Calculated properties

formula	system	functional	remark	result
SiO2(101) (α-cristobalite, OCH3 coverage 4.9 nm⁻²)	reaction aniline → NHPh* + H* (by N-H scission, opening one of the surface's Si-O bonds), 1.63 nm² cell	ωB97M-V//r2SCAN+rVV10	r2SCAN+rVV10 missed its lab check on barriers	activation energy from the adsorbed state 2.17 eV; ETS relative to the separated reactants 1.53 eV
(2×1)-reconstructed Si(100) surface with each dimer atom capped by a single H	etch step H2O2(g) → H2O (near the surface, with no covalent bond to it) + O (on a further Si and its neighbour Si), with the surface's Si-Si parted (the first reaction of H2O2 near the Si-Si dimer bond of (*Si)2(*SiH)SiH; biaxially strained by +2%), 1.23 nm² cell	rev-vdW-DF2//r2SCAN+rVV10	r2SCAN+rVV10 missed its lab check on barriers; another bond may react more easily	activation barrier relative to the adsorbed reactants 0.60 eV; TS energy relative to isolated reactants 0.30 eV; reverse barrier height 5.01 eV; overall barrier height (largest energy of any state relative to any preceding state) 0.60 eV